DFT results

## Ca2In2S5, sheet
HSE12 results
remark: doubtful: the run may have ended in a false, metastable or unconverged electronic or spin state
computed minimum direct energy gap: 2.184 eV